Compound, System, Theory, Remark, Result
"cleavage by aqueous HF of the Si–N bond of Si(OH)₂-NH in cyclic Si(OH)₂NH(SiH₂NH), a cluster model for silicon nitride", "direct reaction in 1 M etchant without forming an adduct, 3 extra explicit solvent waters", LC-ωPBE-D3(BJ)/SMD//B3LYP-D4, this method missed its lab check, "relative Gibbs energy of the pre-reactive complex (25 °C, separated reactants as zero) 6.7 kJ mol⁻¹; ΔG‡ relative to separated reactants (Si-F forming, Si-N breaking, 25 °C) 24.9 kJ mol⁻¹; relative Gibbs energy of the post-reaction complex (25 °C, separated reactants as zero) -102.0 kJ mol⁻¹"
the aqueous equilibrium [Ge(OH)4] + C2H5NO2 ⇌ [Ge(C2H4NO2)(OH)3] + H2O, "ligand, in any protonation state: acetohydroxamate", PBE0-D3(BJ)/SMD//B3LYP-D4 with 12 explicit outer waters, "not checked against measurements, and ωB97M-V/SMD's mean absolute error on binding constants is 1.8 log units", logarithm of the equilibrium constant (log_10 K) at 25 °C 0.7